Calculated properties

r²SCAN run on MnNi2AuN [P4/mmm] finished: states at the Fermi level per eV per atom of its element (Mn 3d) = 0.19, states at the Fermi level per eV per atom of its element (Ni 3d) = 0.67, states at the Fermi level per eV per atom of its element (Au 5d) = 0.058, states at the Fermi level per eV per atom of its element (N 2p) = 0.24
r²SCAN run on intermetallic CoNiCu [P3m1, No. 156] finished: states at the Fermi level per eV per atom of its element (Co 3d) = 0.78, states at the Fermi level per eV per atom of its element (Ni 3d) = 0.85, states at the Fermi level per eV per atom of its element (Cu 3d) = 0.12
r²SCAN run on BaRh2GaGe [I4mm] finished: states at the Fermi level per eV per atom of its element (Ba 5d) = 0.37, states at the Fermi level per eV per atom of its element (Rh 4d) = 0.30, states at the Fermi level per eV per atom of its element (Ga 4s) = 0.061, states at the Fermi level per eV per atom of its element (Ga 4p) = 0.25, states at the Fermi level per eV per atom of its element (Ge 4s) = 0.036, states at the Fermi level per eV per atom of its element (Ge 4p) = 0.29
r²SCAN run on BaEuZn2O2Se2 [P3m1] finished: states at the Fermi level per eV per atom of its element (Ba 5d) = 0.007, states at the Fermi level per eV per atom of its element (Eu 5d) = 0.028, states at the Fermi level per eV per atom of its element (Eu 4f) = 1.50, states at the Fermi level per eV per atom of its element (Zn 3d) = 0.00, states at the Fermi level per eV per atom of its element (O 2p) = 0.011, states at the Fermi level per eV per atom of its element (Se 4p) = 0.009
r²SCAN run on intermetallic LaRu₂ [P6₃/mmc, No. 194] finished: states at the Fermi level per eV per atom of its element (La 5d) = 0.29, states at the Fermi level per eV per atom of its element (La 4f) = 0.075, states at the Fermi level per eV per atom of its element (Ru 4d) = 1.06
r²SCAN run on Ag3Ga3Al2 [C2/m] finished: states at the Fermi level per eV per atom of its element (Ag 4d) = 0.050, states at the Fermi level per eV per atom of its element (Ga 4s) = 0.097, states at the Fermi level per eV per atom of its element (Ga 4p) = 0.30, states at the Fermi level per eV per atom of its element (Al 3p) = 0.29
r²SCAN run on MoIrZn [P4mm] finished: states at the Fermi level per eV per atom of its element (Mo 4d) = 0.68, states at the Fermi level per eV per atom of its element (Ir 5d) = 0.29, states at the Fermi level per eV per atom of its element (Zn 3d) = 0.010
r²SCAN run on nickel palladium antimonide Ni₂PdSb₆ [P3̄1m, No. 162] finished: states at the Fermi level per eV per atom of its element (Ni 3d) = 0.31, states at the Fermi level per eV per atom of its element (Pd 4d) = 0.27, states at the Fermi level per eV per atom of its element (Sb 5s) = 0.068, states at the Fermi level per eV per atom of its element (Sb 5p) = 0.30
r²SCAN run on palladium tin telluride Pd₆Sn₂Te [P6̄2m, No. 189] finished: states at the Fermi level per eV per atom of its element (Pd 4d) = 0.21, states at the Fermi level per eV per atom of its element (Sn 5s) = 0.051, states at the Fermi level per eV per atom of its element (Sn 5p) = 0.39, states at the Fermi level per eV per atom of its element (Te 5s) = 0.097, states at the Fermi level per eV per atom of its element (Te 5p) = 0.39
r2SCAN+U run on thallium iron tin oxide TlFe₂SnO₆ [P1, No. 1] finished: states at the Fermi level per eV per atom of its element (Tl 6s) = 0.005, states at the Fermi level per eV per atom of its element (Tl 6p) = 0.001, states at the Fermi level per eV per atom of its element (Fe 3d) = 0.21, states at the Fermi level per eV per atom of its element (Sn 5s) = 0.002, states at the Fermi level per eV per atom of its element (Sn 5p) = 0.001, states at the Fermi level per eV per atom of its element (O 2p) = 0.008
r²SCAN run on intermetallic Zr₂CuAu [Pmma, No. 51] finished: states at the Fermi level per eV per atom of its element (Zr 4d) = 0.72, states at the Fermi level per eV per atom of its element (Cu 3d) = 0.057, states at the Fermi level per eV per atom of its element (Au 5d) = 0.051
r²SCAN run on intermetallic Cu₂AuAl [Pmmn, No. 59] finished: states at the Fermi level per eV per atom of its element (Cu 3d) = 0.090, states at the Fermi level per eV per atom of its element (Au 5d) = 0.081, states at the Fermi level per eV per atom of its element (Al 3p) = 0.38
r²SCAN run on intermetallic Pd₆AgAu₃ [P2₁/m, No. 11] finished: states at the Fermi level per eV per atom of its element (Pd 4d) = 1.13, states at the Fermi level per eV per atom of its element (Ag 4d) = 0.076, states at the Fermi level per eV per atom of its element (Au 5d) = 0.19
r²SCAN run on intermetallic MgNbPd₂ [P4/mmm, No. 123] finished: states at the Fermi level per eV per atom of its element (Nb 4d) = 1.04, states at the Fermi level per eV per atom of its element (Pd 4d) = 0.23
r²SCAN run on intermetallic NbVIrPt [Pmmm, No. 47] finished: states at the Fermi level per eV per atom of its element (Nb 4d) = 0.64, states at the Fermi level per eV per atom of its element (V 3d) = 0.98, states at the Fermi level per eV per atom of its element (Ir 5d) = 0.27, states at the Fermi level per eV per atom of its element (Pt 5d) = 0.19
r²SCAN run on intermetallic EuMg₂Cu₉ [P6₃/mmc, No. 194] finished: states at the Fermi level per eV per atom of its element (Eu 5d) = 0.79, states at the Fermi level per eV per atom of its element (Eu 4f) = 0.63, states at the Fermi level per eV per atom of its element (Cu 3d) = 0.099